[DFT-PBEsol] Ba₄Ni intermetallic (Fdd2, no. 43), -1% biaxial strain parallel to (001): electronic DOS in a window of about ±0.2 eV centered on the Fermi energy = 0.876 states/eV per atom, strain energy per atom = 0.848 meV per atom, half-trace of the in-plane stress tensor (compression negative) = -0.248 GPa